First-principles data

Compound, Space group, Method, Average volume per atom [A^3/atom]
Sr5CaTe6 (strontium calcium telluride), No. 12, r2SCAN+rVV10, 36.2